[harmonic transition-state theory on r2SCAN+rVV10//rev-vdW-DF2] the reaction Ni(CH2CHCH2)2* → Ni(CH2CHCH2)(CH2CHCH)* + H* on Ni/Si-terminated NiSi(111) precovered with 5.2 I per nm², 1.16 nm² cell (remark: the same calculation in rev-vdW-DF2 missed its lab check on clean surfaces' barriers; the layer rearranges into a higher form than its reference, and a lower one may exist; may be too fast, as any rise to the separated fragments isn't counted): log₁₀ of the forward rate constant k_f (s⁻¹) at 200 °C = 3.8, log₁₀ of the forward rate constant k_f (s⁻¹) at 300 °C = 5.5, log₁₀ of the forward rate constant k_f (s⁻¹) at 400 °C = 6.7, log10 of the unblocked reaction probability per gas-surface encounter at 300 °C (no blocking by the layer) = -5.2